First-principles data

[r2SCAN meta-GGA] yttrium germanide (YGe2) (space group Cmmm): average volume per atom = 21 Å³ per atom